formula & space group & theory & result \\
\hline
CaAuIn6 & P4/mmm & r2SCAN & interband ε2 at 0.5 eV 54; interband ε2 at 0.75 eV 38; interband ε2 at 1 eV 40; interband ε2 at 1.25 eV 38; interband ε2 at 1.5 eV 39; interband ε2 at 2 eV 29 \\
Ti2NiIr & Fmmm & r2SCAN & g(EF) 0.93 per eV per atom \\
Y4GeSe3 & Cmmm & r2SCAN & reflectivity at 450 nm 27 %; reflectivity at 550 nm 28 %; reflectivity at 633 nm 25 %; reflectivity at 650 nm 24 % \\
Ba3Ni6V2O8(AsO4)4 & P1 & r2SCAN+U shifted to the HSE06 gap & direct-transition absorption onset at α = 1 × 10⁴ cm⁻¹ 4.56 eV; theoretical excess of the optical onset over the energy gap 0.01 eV; direct-transition absorption onset at α = 10 × 10⁴ cm⁻¹ 4.74 eV; α at 589 nm (direct transitions only) 0.00 per μm; limiting efficiency of a 0.5-micrometre-thick solar cell based on the direct absorption spectrum 0.0 % \\
SrPt3In2 & P6/mmm & r2SCAN & reflectivity at 450 nm 55 %; reflectivity at 550 nm 68 %; reflectivity at 633 nm 66 %; reflectivity at 650 nm 67 % \\
K3SnSe3 & P21/c & r2SCAN+rVV10 & effective mass of electrons at an angle of 9° to the normal of the (100) plane 0.91 m_e; electron effective mass me* along the b direction 1.1 m_e; electron effective mass along a direction 9° from [001] 3.7 m_e \\
Ti2PdCu2Zn2 & R-3m & r2SCAN & distance between nearest titanium atoms 2.49 Å; Cu–Zn nearest-neighbor distance 2.51 Å; Pd–Zn nearest-neighbor distance 2.60 Å \\
MgZnGa & Amm2 & r2SCAN & plasma frequency 6.65 eV; Fermi-surface rms average of vF 9.60 ×10⁵ m/s; ρλ 11.4 ×10⁻¹⁶ Ω m²; minimum plasma frequency 6.23 eV; largest intraband plasma frequency 7.34 eV; ρλ product along the best axis 9.85 ×10⁻¹⁶ Ω m² \\
CaRhCuGe2 & I-4m2 & r2SCAN & plasma frequency 5.01 eV; Fermi-surface rms average of vF 5.60 ×10⁵ m/s; ρλ 11.9 ×10⁻¹⁶ Ω m²; minimum plasma frequency 4.96 eV; largest intraband plasma frequency 5.11 eV; ρλ product along the best axis 11.4 ×10⁻¹⁶ Ω m² \\
Ba2Co9O14 & R-3 & r2SCAN+U shifted to the HSE06 gap & refractive index in the long-wavelength limit 2.34; optical permittivity ε_opt 5.47; refractive index at a wavelength of 589 nm 2.48; long-wavelength Δn 0.007; birefringence at a wavelength of 589 nm 0.009; Vd 11 \\
KNaHg2Br6 & R-3 & r2SCAN+rVV10 shifted to the HSE06 gap & n(E ⊥ c) at 589 nm 2.02; nc(589 nm) 1.70 \\
MgRhBi & F-43m & r2SCAN & average Bader charge of Mg 1.57 e; average Bader charge of Rh -1.42 e; average Bader charge of Bi -0.15 e \\